Calculated properties

Task: estimate the HSE06 on r2SCAN geometries result for a Zn atom (bonded to 5 O; 3.59 Å from the defect) at an O vacancy (charge 0; the missing O was bonded to 1 Ga and 2 Zn; nearest metals Ga at 1.5 Å, Zn at 1.7 Å, Zn at 1.9 Å, Ga at 2.7 Å and Ga at 2.7 Å) in amorphous InGaZnO4 (cooled at 270 K/ps) (remark: such values missed their lab check; a learned potential made the glass; includes a lasting rearrangement of the glass).
Answer: zinc-67 quadrupolar coupling C_Q 19.1 MHz